| Compound | Space group | Functional | Result |
|---|---|---|---|
| BaPt5Sn3 | Cmcm | r2SCAN | V/N 21.8 A^3/atom |
| Li2UGeSe4 | P2/m | r2SCAN | Se 4p orbital occupancy per atom 4.6; mean energy of the filled selenium 4p states measured from the valence band edge -2.79 eV |
| GdCoTeO6 | P-31c | r2SCAN+U | shortest Co–O bond length 1.91 Å; shortest Te–O bond length 1.93 Å; shortest Gd–O bond length 2.33 Å |
| Rb3Sr2TaO6 | C2/m | r2SCAN | energy spacing of the two uppermost valence bands 0.01 eV |
| Ba6Pt2AuN | R3 | r2SCAN | V/N 36.7 A^3/atom |
| C13H9CdNO4 | C2/c | r2SCAN+rVV10 | density ρ 1.95 g/cm³ |
| HoNiC2 | Amm2 | r2SCAN | real part of the relative permittivity at 633 nm 8.3; ε″(633 nm) 16 |
| CsLiRhF6 | P312 | HSE06 | maximum absolute site-projected moment within Rh spheres 0.62 Bohr magnetons |